According to GGA-PBE, Ni8GeSi7 in Pm, monoclinic has an avg. distance from Ni to its 10 NNs of 2.505 angstrom.